First-principles data

crystal & space group & functional & remark & result \\
\hline
Mg3S2Se & R3m & SOGGA11-X & - & mean atomic volume 24.0 Å³/atom \\
Mg2RaS2O & Immm & r2SCAN & - & formation energy per atom -2.07 eV per atom \\
Al2ScYN4 & C2/m & r2SCAN & - & mean atomic volume 10.7 Å³/atom \\
SiSn & P3m1 & GFN1-xTB (tight binding) & - & mean atomic volume 27.0 Å³/atom \\
Hg2CdMgS4 & I-42m & WC & doubtful: it includes the strain energy of another functional's geometry & formation energy per atom -0.61 eV per atom \\
Ag3Zn2Mg3 & P-62m & AM05 & - & DOS within ~0.2 eV of EF 0.310 states/eV per atom \\
HgCd4S5 & I-4 & PET-OMAD-S (machine-learned potential) & - & bulk modulus 60 GPa \\
Ca2SrN2 & P-3m1 & N12-SX & - & theoretical lowest direct band-gap energy E_dir 2.855 eV \\
Sn2Ni3Pd2 & R-3m & HSE06 & - & DOS within ~0.2 eV of EF 0.404 states/eV per atom \\
Al5CuY & P4/mmm & MACE-MPA-0 (machine-learned potential) & - & mean atomic volume 18.0 Å³/atom \\
Al8Zr3Y & P3m1 & PBEsol & - & resistivity ρ at 300 K 34.1 uOhm cm \\
Ta2Hf2MoP5 & P-6m2 & LDA+SOC & - & DOS within ~0.2 eV of EF 0.603 states/eV per atom \\
Zn3Ge3P3Sb2As & Cm & SG4 & - & DOS within ~0.4 eV of EF 0.080 states/eV per atom; energy relative to the composition-weighted average of ZnGePAs and ZnGePSb in their R3m forms -0.473 meV atom⁻¹ \\
scandium oxychloride (ScOCl) & Pmmn & r2SCAN+rVV10 & - & theoretical lowest direct band-gap energy E_dir 4.807 eV \\
GaInSTe & P-3m1 & BEEF-vdW & - & theoretical bandgap 0.00 eV \\
TiTaSe & P4/nmm & r2SCAN+D3(BJ) & - & theoretical bandgap 0.00 eV \\